1. Hf2MnRh [P4/mmm]: r2SCAN field gradient Vzz (Hf) 2.53 ×10²¹ V/m², field gradient's asymmetry (Hf) 0.50, quadrupole coupling size (Hf) 206 MHz, highest NQR line (Hf) 43.0 MHz, field gradient Vzz (Mn) -2.80 ×10²¹ V/m², field gradient's asymmetry (Mn) 0.00
2. Ra2MgPtO6 [Fm-3m]: r2SCAN formation energy -2.0 eV per atom